compound; system; functional; remark; integral formation energy per adsorbate at 23.4 nm⁻², referred to gaseous F2 [eV]
F-adsorbed γ-TiAl(110), Al-terminated; supercell area of 1.37 nm²; rev-vdW-DF2; "not checked against measurements; the surface itself rearranges; may be far too high, as forms that rebuild the surface were set aside"; -4.44